Calculated properties

Q: What does the bands' velocities (r2SCAN, with PBEsol's spin-orbit correction) give for tetragonal HfVSi [P4/nmm]?
A: The ωp (r2SCAN + SOC correction, if any) is 3.74 eV.

Q: What does r2SCAN give for cubic SrPtSi(211) [P2₁3]?
A: The surface energy γ is 1.18 J/m2.

Q: What does r2SCAN+rVV10 give for hexagonal In₂Nb₃Se₄S₂ [P6̄m2]?
A: The transport spin polarization (negative if minority spins dominate) is 0.00 %, the r.m.s. velocity on the Fermi surface is 3.19 10⁵ m/s, the minimum plasma frequency over all directions is 1.11 eV, the resistivity–MFP product is 41.4 10⁻¹⁶ Ω m², the ρλ along the best axis is 31.3 10⁻¹⁶ Ω m² and the ρλ figure of merit along the least favorable axis is 116.1 10⁻¹⁶ Ω m².

Q: What does r2SCAN+rVV10 give for tetragonal AgMg₂AlTe₄(102) [I4̄]?
A: The surface energy γ is 0.46 J/m2.

Q: What does HSE06+D3 give for InAl2N3 [Cmc21]?
A: The V/N is 11.5 A^3/atom.

Q: What does TASK give for monoclinic Ga₈O₅(BO₄)(BO₃)₃ [Cm]?
A: The computed direct–fundamental bandgap difference (TASK) is 0.02 eV.

Q: What does r2SCAN give for triclinic Ca₄ZrTi₃Ge₄O₂₀ [P1̄]?
A: The V/N is 12.3 A^3/atom.

Q: What does PBEsol give for Zr2SeS2 [C2/m]?
A: The formation enthalpy is -1.63 eV/atom.

Task: estimate the PBEsol result for cubic MgHf₃N₄ [Pm3̄m].
Answer: bulk modulus B0 259 GPa

Q: What does the Boltzmann equation for a metal (r2SCAN, scaled by Ziman's formula, with PBEsol's spin-orbit correction) give for famatinite-type Cu₃SbSe₄?
A: The phonon-limited electrical resistivity at 77 K from the Ziman formula is 15.94 μΩ-cm.

Task: estimate the phonons alone in r2SCAN, at 300 K result for orthorhombic Sc₅Pd₂ [Cccm].
Answer: electronic mean free path ℓ at T = 300 K from r²SCAN, with any spin–orbit coupling correction included 2.7 nm and ρph(300 K) from r2SCAN with any SOC correction 98.66 μΩ-cm

Q: What does r2SCAN give for orthorhombic Tb₂(CN₂)NBr(201) [Cmmm] (remark: 4f levels left out)?
A: The IP is 4.54 eV.

Task: estimate the r2SCAN result for tetragonal Ba₃Nb₂S₇ [I4/mmm].
Answer: ρ 4.56 g/cm^3, energy relative to competing phases 30 meV per atom, cohesive energy Ec 5.15 eV/atom and density of states at the Fermi level 0.23 per eV per atom

Task: estimate the phonons at Γ and the response to a field (r2SCAN) result for Na2PdO2 [Immm].
Answer: DC dielectric constant specified in the AMSET settings 7.8 and effective polar-optical-phonon (POP) energy 45 meV

Q: What does r2SCAN give for MgZnSe2 [P-4m2]?
A: The total magnetic moment per atom is 0.00 Bohr magnetons per atom.

Task: estimate the r2SCAN+rVV10 result for monoclinic Bi₅S₇ [C2/m].
Answer: ρ 6.84 g/cm^3, energy relative to competing phases 69 meV per atom, cohesive energy Ec 3.23 eV/atom and density of states at the Fermi level 0.31 per eV per atom